First-principles data

With r2SCAN+D3(BJ)-ATM, we obtain for the Rh5Zn(101) surface (space group P4/mmm) (10.5 Å slab) a work function of 4.6 eV.
Calculations on Ge_Al in Sc2Cu4Ga3Al (space group P-4m2) (1/4 substitution) with r2SCAN+rVV10 (remark: doubtful: it includes the strain energy of another functional's geometry) yield a substitution energy of 0.2 eV.
Calculations on the SrRuGe3(11-20) surface (space group P6_3/mmc) (9.2 Å slab) with r2SCAN yield a mean distance to the nearest neighbour of 2.566 Å, a distance between the film's outermost nuclei of 8.586 Å and a shortest distance between two atoms of 2.357 Å.
Calculations on Mo6Ag (space group Fmmm) with PBEsol (remark: without LO-TO splitting) yield a highest zone-center phonon of 263 cm⁻¹.
With r2SCAN+SOC, we obtain for the ScTi2Ga4(101) surface (space group I4/mmm) (8.3 Å slab) (remark: doubtful: it includes the strain energy of another functional's geometry) a surface energy of 1.5 J/m².
With PET-OMat-S (machine-learned potential), we obtain for the CrIr5(110) surface (space group Amm2) (5.7 Å slab) a surface energy of 2.9 J/m².
Calculations on WPd8 (space group I4/mmm) with SevenNet-0 (machine-learned potential) yield a lowest optical phonon at the zone centre (negative if imaginary) of 87.58 cm⁻¹.
With WC, we obtain for BaAg2O2 (space group I4_1/amd) (remark: doubtful: it includes the strain energy of another functional's geometry) a formation energy of -1.1 eV per atom.
Calculations on Zr2O (space group Pnnm) with SCAN+rVV10 yield a density of states within about 0.4 eV of the Fermi level of 0.457 states/eV per atom.
Calculations on Fe_Pt in Cs2PtH4 (space group P4_2/mnm) (1/4 substitution) with PBEsol yield a net spin moment of the cell of 2 μB and a largest spin moment on one atom of 1.981 μB.
With TASK, we obtain for a neutral Na vacancy in NaHF2 (space group Pnnm) (32-atom cell) a net spin moment of the cell of 1 μB and a largest spin moment on one atom of 0.144 μB.
With r2SCAN, we obtain for Pt substituting for Cu in CuF3 (space group Im-3) (1 in 8) (remark: doubtful) a substitution energy of -0.7 eV.
With SevenNet-l3i5 (machine-learned potential), we obtain for Fe11Co (space group P-6m2) a formation energy of 0.0 eV per atom.
With HSE06+D3(BJ), we obtain for Se_S (site 1 of 3) in ordered GaTe0.25S0.75 (space group Cm) (1/12 substitution) a substitution energy of 0.3 eV.
Calculations on GeSi8C3 (space group Pmm2) with HSE06 yield a density of states within about 0.4 eV of the Fermi level of 0.056 states/eV per atom.
Calculations on a neutral C vacancy in GeSiC (space group P-3m1) (24-atom cell) with HSE06 yield a density of states within about 0.4 eV of the Fermi level of 0.099 states/eV per atom.